| Compound | Symmetry | Case | Theory | Remark | Result |
|---|---|---|---|---|---|
| ordered In0.2Ga0.8P0.6Sb0.4 | R3m, rhombohedral | - | HISS | - | average electron effective mass 0.11 m0 |
| Pb3MgSnS5 | R3m, rhombohedral | - | DFT-PBEsol | - | calculated energy gap 0.0 eV |
| MgGdPtGe2 | I-4m2 | - | DFT-PBEsol | - | polycrystalline transverse sound velocity 2.435 km s⁻¹; θ_D^el 305.2 K |
| BaTiP2S8 | P-3, trigonal | - | HISS | - | calculated energy gap 1.9 eV |
| ZrSc3In2Al2 | I4mm | - | DFT-PBEsol | - | volume per atom 20 Å3/atom |
| Fe2CuAl3 | P4/mmm, tetragonal | +1.5% uniaxial strain along [110] | DFT-PBEsol | without LO-TO splitting | top zone-centre optical mode 383 cm^-1 |
| ordered Cd0.75Hg0.25O | Pm-3m, cubic | - | r²SCAN+SOC | - | electronic DOS in a window of about ±0.2 eV centered on the Fermi energy 0.107 states/eV per atom |
| Ni3Ga2Zn | P-3m1, trigonal | - | DFT (r2SCAN) | - | density 8.930 g/cc; mean distance to the closest neighbouring atom 2.460 Å; a 4.052 Å; unit-cell parameter c 4.981 Å; average Zn-site bond length (8 nearest neighbors) 2.500 Å |
| SrAg3Ga | I4mm | - | hybrid DFT (HSE06) | - | electronic DOS in a window of about ±0.2 eV centered on the Fermi energy 0.383 states/eV per atom |
| CuPS | Pnma, orthorhombic | - | DFT-PBEsol | - | lowest optical phonon frequency at Γ (imaginary shown as negative) 58.33 cm^-1 |
| Ta5W | P-3m1 | at 16 GPa | hybrid DFT (HSE06) | - | electronic DOS in a window of about ±0.2 eV centered on the Fermi energy 0.757 states/eV per atom |
| HfMgB4 | P6/mmm, hexagonal | 1 + 1 superlattice | DFT (r2SCAN) | - | formation energy from the elements -0.6 eV/atom |
| Mg5CdTeS2Se3 | Pmm2, orthorhombic | - | PBEsol+D3(BJ) | - | direction-averaged hole mass m_h (harmonic mean) 0.368 m0; E_mix (ref. Mg5CdS3Se3 and Mg5CdTe3Se3, both Pmm2) 21.84 meV atom⁻¹ |
| MnFe2Zn4 | R-3m, rhombohedral | - | MACE-MPA-0 (machine-learned potential) | - | lowest optical phonon frequency at Γ (imaginary shown as negative) 89.46 cm^-1 |
| ScPt2Zn | I4/mmm | -2.25% uniaxial strain along [100], other dimensions held | DFT-PBEsol | - | electronic DOS in a window of about ±0.2 eV centered on the Fermi energy 0.289 states/eV per atom; average v_F 7.420 10⁵ m/s; strain-induced change in total energy 6.277 meV atom⁻¹; uniaxial stress (+ tensile, − compressive) -5.826 GPa |
| ordered Mg0.25Hg0.75Te | P-43m, cubic | - | PET-OMat-S (machine-learned potential) | - | volume per atom 36 Å3/atom |
| Cd2HfSnO6 | R3, rhombohedral | - | MS2 | doubtful: it includes the strain energy of another functional's geometry | formation energy from the elements -2.0 eV/atom |
| ordered Sn0.375Ge0.625 | I-42m, tetragonal | - | DFT (r2SCAN) | - | volume per atom 22 Å3/atom |
| Ca4Sc6O13 | I-43m, cubic | - | DFT-PBEsol | - | direction-averaged optical dielectric constant 3.214; direction-averaged n(0) 1.793; birefringence n_∥ − n_⊥ relative to the optic axis 0.000 |
| TaRh | Cmcm, orthorhombic | - | DFT (LDA) | - | electronic DOS in a window of about ±0.2 eV centered on the Fermi energy 0.735 states/eV per atom; average v_F 3.795 10⁵ m/s |
| Mg2CdZnSe4 | P-4m2 | - | r²SCAN+D4 | - | direction-averaged hole mass m_h (harmonic mean) 0.438 m0 |
| ordered Mg0.25Cd0.75Te | P3m1, trigonal | - | PET-OMat-S (machine-learned potential) | - | volume per atom 36 Å3/atom |
| ordered Mg0.5Cd0.25Zn0.25Te | I-4, tetragonal | - | DFT (r2SCAN) | - | a 6.402 Å; unit-cell parameter c 12.79 Å; density 4.666 g/cc; mean distance to the closest neighbouring atom 2.719 Å |
| RhAsS | P213, cubic | - | PET-OMAD-S (machine-learned potential) | - | polycrystalline P-wave velocity 5.998 km s⁻¹; polycrystalline transverse sound velocity 3.398 km s⁻¹; θ_D^el 447.0 K |